Relaxed structures from a DFT study of Te on P's site at the In core of the 90° Shockley partial in InP (F-43m)

They can include metastable forms and reference structures, such as a clean host or a free molecule. Learned potentials proposed many of the starting structures, and made any amorphous part.

The defect in the dipole's cell (In288P287Te, net moment 1 μB), relaxed in r2SCAN:
576
Lattice="20.4103 -20.5032 0.021 22.9027 20.5032 -0.0398 0 0 16.707" pbc="T T T"
In 23.605 -16.647 0.018
P 16.278 -14.092 0.013
In 18.697 -13.239 0.011
P 11.426 -10.683 0.039
P 18.675 -10.677 0.007
P 21.139 -7.263 0.003
P 28.301 -7.269 -0.003
In 8.936 -6.38 0.034
In 23.549 -6.399 -0.002
In 30.7 -6.433 0.016
P 30.775 -3.872 0
P 37.682 -3.927 -0.004
P 16.518 -3.848 0.013
P 23.698 -3.839 -0.006
In 3.907 -2.977 0.043
In 18.959 -2.983 0.004
P 19.376 -0.449 -0.007
In 1.099 0.433 0.018
P 36.874 2.933 -0.002
P 22.079 2.992 -0.012
In 39.283 3.849 -0.021
In 17.383 3.904 -0.007
In 24.497 3.864 -0.015
P 17.441 6.445 0.001
P 24.601 6.42 -0.007
P 31.884 6.355 0.038
In 34.309 7.234 0.001
In 19.833 7.283 -0.007
In 27.022 7.26 -0.001
P 12.647 9.794 -0.018
P 19.837 9.832 0.001
P 27.05 9.824 -0.005
In 15.041 10.63 0.026
In 22.231 10.69 -0.009
In 29.469 10.672 0.011
P 22.174 13.246 -0.014
P 29.432 13.24 -0.002
In 17.384 14.031 -0.007
In 24.575 14.098 -0.015
P 24.418 16.653 -0.024
In 19.624 17.496 -0.028
P 8.853 -3.818 0.062
P 3.523 -0.437 0.084
In 8.186 0.445 0.067
In 31.874 3.771 0.104
P 15.001 13.175 0.078
In 14.556 0.599 0.194
In 33.174 -3.073 0.263
P 33.924 -0.618 0.877
In 12.068 0.603 1.462
P 35.997 -0.62 1.766
P 12.757 -3.717 1.928
In 12.675 -6.297 2.034
P 30.042 -0.496 1.996
In 25.393 0.444 1.99
P 11.428 3.041 2.013
In 6.75 3.91 2.04
In 13.79 3.947 2.045
In 9.065 7.286 2.028
P 17.618 -17.507 2.098
In 20.025 -16.647 2.102
P 19.91 -14.093 2.096
P 27.081 -14.051 2.068
In 15.028 -13.27 2.103
In 22.315 -13.238 2.094
P 15.039 -10.688 2.099
P 22.285 -10.682 2.088
P 29.448 -10.678 2.074
In 31.858 -9.896 2.084
In 10.214 -9.769 2.121
In 17.466 -9.827 2.098
In 24.685 -9.821 2.085
P 31.843 -7.361 2.086
P 17.522 -7.26 2.103
P 24.722 -7.267 2.083
P 10.233 -7.178 2.108
In 19.95 -6.405 2.093
In 27.122 -6.421 2.081
P 27.228 -3.865 2.071
P 5.213 -3.813 2.115
P 20.113 -3.846 2.103
In 36.509 -3.128 2.101
In 22.536 -2.967 2.081
In 29.624 -3.035 2.084
In 15.29 -2.921 2.06
P 15.912 -0.437 2.115
P 22.951 -0.427 2.059
In 4.776 0.44 2.143
In 18.287 0.43 2.105
In 40.837 0.447 2.054
P 4.39 2.984 2.075
P 18.511 2.985 2.08
P 25.714 2.992 2.061
In 35.542 3.708 2.087
In 28.171 3.819 2.068
In 20.905 3.856 2.081
P 35.51 6.311 2.075
P 21.006 6.412 2.083
P 28.245 6.39 2.08
P 13.841 6.478 2.079
In 30.679 7.234 2.13
In 16.246 7.265 2.09
In 23.407 7.279 2.083
P 16.242 9.808 2.11
P 23.434 9.839 2.082
P 30.705 9.82 2.098
In 18.631 10.664 2.091
In 25.844 10.695 2.083
P 18.577 13.214 2.091
P 25.805 13.258 2.076
In 20.961 14.085 2.077
In 28.216 14.129 2.088
P 20.818 16.638 2.064
In 23.197 17.513 2.064
P 22.833 20.059 2.057
In 34.224 -6.533 2.212
In 7.636 -2.909 2.179
P 33.035 2.876 2.24
P 7.231 -0.371 2.265
P 34.161 -4 2.383
In 32.36 0.395 2.636
P 12.325 -0.414 3.854
In 28.835 0.424 4.035
In 37.092 0.417 3.996
In 11.654 -2.876 4.09
P 26.448 -0.44 4.128
P 39.574 -0.439 4.078
P 14.928 2.977 4.117
P 7.876 3.111 4.144
In 39.28 3.836 4.139
In 10.268 3.945 4.112
P 10.257 6.483 4.117
P 24.425 16.648 4.147
In 19.622 17.526 4.14
P 21.223 -17.516 4.187
In 23.621 -16.656 4.188
P 16.276 -14.105 4.184
P 23.504 -14.103 4.181
In 18.694 -13.249 4.182
In 25.897 -13.243 4.173
P 11.422 -10.681 4.198
P 18.68 -10.688 4.179
P 25.852 -10.694 4.173
In 28.25 -9.869 4.166
In 13.835 -9.768 4.175
In 21.092 -9.831 4.177
P 21.144 -7.274 4.174
P 28.248 -7.33 4.17
P 13.861 -7.18 4.154
In 30.661 -6.588 4.18
In 16.315 -6.365 4.183
In 23.549 -6.404 4.17
In 9.027 -6.24 4.198
P 30.64 -4.068 4.157
P 37.69 -3.904 4.204
P 16.436 -3.801 4.188
P 23.697 -3.849 4.164
P 9.073 -3.632 4.207
In 3.921 -2.986 4.19
In 18.907 -2.963 4.176
In 26.101 -2.986 4.158
P 3.53 -0.444 4.181
P 19.367 -0.433 4.231
In 1.124 0.437 4.16
In 14.723 0.408 4.191
In 21.798 0.438 4.174
P 29.361 2.946 4.179
P 22.092 2.989 4.162
P 36.849 2.965 4.157
In 17.317 3.834 4.16
In 24.511 3.856 4.152
P 17.409 6.391 4.177
P 24.618 6.419 4.163
P 31.88 6.35 4.238
In 34.309 7.23 4.165
In 12.654 7.292 4.166
In 19.804 7.251 4.17
In 27.037 7.277 4.164
P 12.639 9.828 4.17
P 19.825 9.806 4.174
P 27.079 9.849 4.165
In 15.048 10.617 4.206
In 22.219 10.676 4.17
In 29.499 10.73 4.176
P 22.167 13.233 4.164
P 29.507 13.315 4.162
In 17.385 14.048 4.185
In 24.565 14.093 4.16
In 31.858 3.765 4.323
P 15.02 13.153 4.255
In 8.356 0.597 4.389
In 32.929 -3.117 4.462
P 32.249 -0.637 5.106
In 10.846 0.596 5.645
P 30.171 -0.636 5.947
P 36.123 -0.495 6.146
P 20.12 -3.851 6.245
In 29.584 -3.128 6.232
In 7.601 -2.914 6.239
In 40.817 0.433 6.162
In 25.364 0.459 6.244
P 11.436 3.04 6.175
In 20.897 3.842 6.246
In 13.826 3.863 6.219
In 28.137 3.852 6.241
P 13.836 6.417 6.236
In 9.066 7.281 6.217
In 23.405 7.266 6.249
P 25.796 13.241 6.244
In 20.962 14.093 6.249
In 28.205 14.107 6.236
P 20.819 16.65 6.23
In 23.199 17.525 6.226
P 22.849 20.074 6.205
P 17.597 -17.517 6.27
In 20.01 -16.66 6.273
P 19.9 -14.102 6.274
P 27.08 -14.057 6.273
In 15.069 -13.227 6.272
In 22.307 -13.248 6.269
P 15.055 -10.657 6.257
P 22.277 -10.691 6.268
P 29.448 -10.678 6.257
In 31.853 -9.874 6.283
In 10.217 -9.773 6.281
In 17.482 -9.818 6.264
In 24.676 -9.829 6.26
P 17.534 -7.258 6.253
P 24.707 -7.277 6.262
P 31.842 -7.337 6.292
P 10.233 -7.181 6.281
In 27.11 -6.451 6.262
In 19.959 -6.405 6.259
In 12.674 -6.298 6.266
P 27.191 -3.9 6.258
P 5.191 -3.842 6.265
P 12.746 -3.712 6.274
In 22.542 -2.975 6.251
In 36.494 -3.039 6.274
In 15.258 -2.908 6.297
P 6.984 -0.428 6.318
P 22.958 -0.438 6.257
In 4.614 0.433 6.3
In 18.134 0.436 6.304
P 4.379 2.989 6.262
P 18.49 2.98 6.252
P 25.695 3.004 6.25
In 35.633 3.833 6.28
In 6.75 3.9 6.253
P 21.002 6.402 6.255
P 28.235 6.415 6.26
P 35.558 6.397 6.253
In 16.231 7.248 6.266
In 30.667 7.26 6.303
P 16.239 9.794 6.291
P 23.432 9.826 6.254
P 30.701 9.839 6.269
In 18.63 10.65 6.262
In 25.841 10.679 6.251
P 18.585 13.2 6.263
In 34.233 -6.524 6.358
P 15.672 -0.374 6.41
P 33.215 2.935 6.418
P 34.18 -3.986 6.467
In 33.82 0.447 6.817
P 10.568 -0.42 8.03
In 29.127 0.428 8.178
In 37.346 0.394 8.192
In 25.892 -13.201 8.349
P 25.871 -10.654 8.35
In 28.276 -9.821 8.344
P 13.901 -7.233 8.325
In 16.345 -6.402 8.347
P 8.854 -3.817 8.333
P 16.521 -3.848 8.32
P 23.697 -3.839 8.346
In 3.914 -2.976 8.34
In 18.962 -2.982 8.34
In 26.104 -2.96 8.339
In 11.272 -2.876 8.252
P 39.741 -0.452 8.293
P 19.377 -0.448 8.339
P 26.638 -0.434 8.259
In 21.78 0.444 8.326
P 7.935 3.007 8.32
P 22.079 2.992 8.339
P 29.394 2.972 8.306
P 15.01 3.115 8.331
In 39.283 3.848 8.331
In 10.301 3.908 8.272
In 17.387 3.907 8.345
In 24.497 3.864 8.337
P 10.256 6.45 8.299
P 24.601 6.42 8.345
In 34.309 7.234 8.345
In 12.658 7.257 8.322
In 19.835 7.285 8.346
P 12.647 9.795 8.335
P 27.051 9.824 8.347
In 22.232 10.691 8.342
P 22.175 13.247 8.339
P 29.432 13.241 8.333
In 17.384 14.032 8.347
In 24.575 14.1 8.331
P 24.423 16.655 8.314
In 19.623 17.497 8.325
P 21.212 -17.517 8.363
In 23.605 -16.648 8.361
P 16.278 -14.093 8.365
P 23.507 -14.092 8.358
In 18.696 -13.239 8.364
P 11.426 -10.683 8.365
P 18.674 -10.677 8.359
In 13.848 -9.807 8.352
In 21.089 -9.823 8.356
P 21.139 -7.263 8.354
P 28.3 -7.269 8.352
In 8.936 -6.379 8.36
In 23.549 -6.399 8.351
In 30.7 -6.434 8.37
P 30.773 -3.874 8.355
P 37.681 -3.926 8.351
P 3.523 -0.437 8.421
In 1.099 0.433 8.362
In 8.183 0.445 8.371
P 36.874 2.933 8.351
P 17.443 6.447 8.354
P 31.883 6.355 8.388
In 27.022 7.26 8.351
P 19.838 9.834 8.353
In 15.041 10.631 8.379
In 29.47 10.672 8.359
P 15.001 13.175 8.432
In 14.575 0.603 8.537
In 31.873 3.771 8.456
In 33.17 -3.072 8.617
P 33.921 -0.619 9.23
In 12.082 0.622 9.779
P 35.997 -0.617 10.126
P 12.824 -3.726 10.227
In 7.49 -2.837 10.281
In 25.392 0.444 10.342
P 19.909 -14.092 10.449
P 27.082 -14.06 10.422
In 22.314 -13.237 10.446
P 15.038 -10.689 10.448
P 22.284 -10.682 10.442
P 29.448 -10.68 10.428
In 31.858 -9.897 10.438
In 24.684 -9.82 10.441
P 31.844 -7.362 10.44
P 24.72 -7.266 10.438
P 10.253 -7.21 10.424
In 19.951 -6.404 10.444
In 27.121 -6.421 10.435
In 12.699 -6.308 10.389
P 27.226 -3.865 10.425
P 20.109 -3.844 10.448
In 22.534 -2.966 10.431
In 29.622 -3.035 10.439
In 15.357 -2.922 10.383
P 30.04 -0.496 10.35
P 22.95 -0.427 10.41
In 40.84 0.446 10.406
P 4.383 2.997 10.427
P 11.431 3.047 10.363
P 18.517 2.99 10.433
P 25.713 2.991 10.413
In 35.542 3.708 10.44
In 28.17 3.816 10.421
In 6.753 3.899 10.39
In 20.91 3.858 10.433
In 13.794 3.953 10.394
P 35.508 6.312 10.424
P 21.007 6.414 10.436
P 28.244 6.387 10.432
P 13.843 6.483 10.431
In 9.065 7.284 10.382
In 16.249 7.269 10.442
In 23.407 7.278 10.435
P 23.432 9.838 10.434
P 30.705 9.814 10.447
In 18.633 10.666 10.443
In 25.84 10.69 10.432
P 18.579 13.216 10.444
P 25.801 13.254 10.427
In 20.963 14.087 10.429
In 28.214 14.109 10.415
P 20.825 16.64 10.414
In 23.205 17.514 10.406
P 22.839 20.06 10.406
P 17.617 -17.507 10.451
In 20.024 -16.647 10.453
In 15.028 -13.272 10.455
In 10.225 -9.804 10.455
In 17.466 -9.827 10.45
P 17.523 -7.258 10.452
P 5.152 -3.832 10.45
In 36.51 -3.125 10.456
P 15.928 -0.428 10.464
In 18.303 0.435 10.455
In 4.753 0.459 10.48
In 30.678 7.227 10.481
P 16.243 9.811 10.463
In 34.224 -6.532 10.566
P 7.214 -0.33 10.588
P 33.034 2.876 10.593
P 34.162 -3.999 10.736
In 32.358 0.395 10.988
P 12.368 -0.325 12.206
In 37.101 0.419 12.347
In 12.036 -2.802 12.441
P 39.583 -0.439 12.434
In 28.833 0.423 12.389
P 21.22 -17.515 12.541
In 23.614 -16.649 12.541
P 16.275 -14.104 12.538
P 23.503 -14.098 12.535
In 18.694 -13.247 12.536
In 25.899 -13.248 12.526
P 18.678 -10.686 12.533
P 25.853 -10.698 12.527
In 28.251 -9.87 12.52
In 13.838 -9.781 12.529
In 21.091 -9.83 12.53
P 21.142 -7.271 12.528
P 28.248 -7.331 12.524
P 13.875 -7.189 12.507
In 30.661 -6.589 12.534
In 16.329 -6.364 12.537
In 23.547 -6.402 12.523
P 30.64 -4.068 12.51
P 16.449 -3.799 12.543
P 23.691 -3.847 12.518
In 3.904 -2.965 12.542
In 18.92 -2.962 12.531
In 26.096 -2.985 12.512
P 3.534 -0.428 12.536
P 26.445 -0.439 12.482
In 1.12 0.438 12.514
In 14.773 0.446 12.546
In 21.801 0.438 12.528
P 29.36 2.945 12.533
P 14.942 3.005 12.471
P 22.092 2.989 12.516
P 36.85 2.967 12.512
P 7.875 3.086 12.495
In 17.333 3.849 12.514
In 39.281 3.836 12.493
In 10.264 3.938 12.463
In 24.51 3.851 12.506
P 17.415 6.402 12.53
P 24.613 6.414 12.516
P 10.255 6.477 12.47
In 34.311 7.223 12.519
In 12.653 7.289 12.519
In 19.81 7.257 12.524
In 27.032 7.264 12.518
P 12.639 9.826 12.524
P 19.827 9.811 12.528
P 27.063 9.834 12.518
In 22.22 10.679 12.523
In 29.483 10.688 12.53
P 22.169 13.236 12.518
P 29.465 13.277 12.515
In 17.386 14.048 12.539
In 24.567 14.094 12.513
P 24.42 16.649 12.5
In 19.63 17.527 12.493
P 11.423 -10.687 12.551
In 9.026 -6.506 12.551
P 37.697 -3.903 12.556
Te 9.105 -3.596 12.571
P 19.371 -0.431 12.586
P 31.879 6.348 12.592
In 15.048 10.616 12.559
P 15.021 13.153 12.609
In 8.375 0.568 12.735
In 31.857 3.763 12.677
In 32.93 -3.118 12.815
P 32.25 -0.637 13.458
In 10.853 0.588 14.025
P 30.173 -0.635 14.3
P 36.127 -0.495 14.496
In 40.822 0.433 14.518
P 11.431 3.04 14.529
P 17.597 -17.516 14.625
In 20.01 -16.659 14.629
P 19.9 -14.101 14.628
P 27.082 -14.068 14.626
In 15.069 -13.229 14.627
In 22.306 -13.247 14.625
P 15.054 -10.658 14.614
P 22.276 -10.689 14.622
P 29.449 -10.681 14.61
In 31.853 -9.875 14.637
In 17.481 -9.817 14.619
In 24.676 -9.828 14.612
P 17.535 -7.256 14.612
P 24.707 -7.276 14.615
P 31.842 -7.338 14.646
In 27.11 -6.45 14.615
In 19.96 -6.403 14.616
In 12.697 -6.313 14.617
P 5.118 -3.863 14.641
P 27.19 -3.899 14.611
P 20.115 -3.849 14.609
In 29.584 -3.127 14.585
In 22.539 -2.975 14.609
In 36.497 -3.039 14.626
P 22.956 -0.437 14.614
In 25.363 0.458 14.599
P 4.372 3.002 14.617
P 18.493 2.984 14.608
P 25.694 3.003 14.605
In 20.9 3.843 14.602
In 28.137 3.849 14.596
In 35.634 3.835 14.635
In 6.754 3.887 14.609
In 13.825 3.863 14.577
P 13.834 6.416 14.59
P 21.001 6.403 14.61
P 28.233 6.412 14.615
P 35.556 6.4 14.612
In 16.23 7.248 14.621
In 9.066 7.278 14.571
In 23.405 7.264 14.604
P 16.239 9.795 14.646
P 23.428 9.824 14.609
P 30.701 9.832 14.627
In 18.63 10.65 14.617
In 25.837 10.674 14.609
P 18.586 13.2 14.617
P 25.791 13.236 14.6
In 20.963 14.093 14.604
In 28.203 14.085 14.616
P 20.824 16.65 14.585
In 23.205 17.526 14.588
P 22.855 20.075 14.563
In 10.227 -9.809 14.655
P 10.254 -7.214 14.672
In 34.233 -6.524 14.711
P 12.808 -3.721 14.677
In 15.32 -2.903 14.679
P 6.972 -0.373 14.698
In 18.143 0.44 14.663
In 4.59 0.451 14.67
In 30.667 7.253 14.66
P 34.183 -3.985 14.819
P 15.681 -0.364 14.771
P 33.216 2.935 14.773
In 7.435 -2.848 14.862
In 33.826 0.447 15.166
P 10.565 -0.427 16.393
In 29.127 0.429 16.532
In 37.349 0.395 16.541
In 11.272 -2.881 16.627
P 39.743 -0.452 16.646
P 26.638 -0.434 16.614
In 10.301 3.907 16.632
P 21.213 -17.517 16.719
P 23.508 -14.092 16.713
In 25.893 -13.201 16.698
P 25.872 -10.654 16.7
In 13.848 -9.807 16.712
In 21.089 -9.823 16.71
In 28.276 -9.821 16.696
P 13.901 -7.233 16.69
In 16.345 -6.401 16.707
In 26.105 -2.96 16.693
In 21.779 0.444 16.683
P 7.936 3.006 16.684
P 29.394 2.973 16.662
P 15.005 3.11 16.687
P 10.256 6.449 16.653
In 12.658 7.256 16.678
